Simulation summary

Crystal & Space group & Method & m$_e$* [m0] \\
\hline
CaMgMo$_2$O$_8$ & P422, no. 89 & HSE03 & 1.78 \\